Within r2SCAN-D4//ωB97X-D3(BJ), the formation of Sc(N(CH<sub>3</sub>)<sub>2</sub>)2(SiH<sub>3</sub>) and SiH<sub>3</sub>N(CH<sub>3</sub>)<sub>2</sub> from Sc(N(CH<sub>3</sub>)<sub>2</sub>)3 and Si<sub>2</sub>H<sub>6</sub> in the gas phase (remark: not checked against measurements) is found to have a transition-state enthalpy at 298 K (relative to the separated reactants, singlet path, step 2 of 2) of -18.4 kJ/mol.
Within PBE0-D3(BJ)//ωB97X-D3(BJ), the gas-phase reaction PtF<sub>6</sub> + CH<sub>3</sub>OH → Pt(CH<sub>3</sub>O)F<sub>5</sub> + HF (remark: the same calculation in ωB97M-V missed its lab check on activation energies; strong spin-orbit coupling is left out) is found to have a transition-state enthalpy at 298 K (relative to the separated reactants, triplet path, step 1 of 2) of -41.1 kJ/mol.
Within r2SCAN-D4//ωB97X-D3(BJ), the ligand-exchange pathway from MoO<sub>2</sub>Br<sub>2</sub> + In(CH<sub>3</sub>)<sub>3</sub> to MoO<sub>2</sub>(CH<sub>3</sub>)Br + In(CH<sub>3</sub>)<sub>2</sub>Br in the gas phase (remark: not checked against measurements; DFT didn't confirm the whole path; part of the path wasn't followed, so the barrier may be higher) is found to have a transition-state enthalpy at 298 K (relative to the separated reactants, singlet path) of -12.8 kJ/mol.
Within r2SCAN-D4//ωB97X-D3(BJ), the gas-phase reaction Hf(CH3)2Cp2 + SiCl(OSiH3)3 → Hf(CH3)2CpCl + Si(OSiH3)3(cyclo[CHCHCHCHCH]) (second reactant: a molecular model of a chloride; surface modeled: silica) (remark: not checked against measurements) is found to have a transition-state enthalpy at 298 K (relative to the separated reactants, singlet path, step 1 of 2) of 145.6 kJ/mol.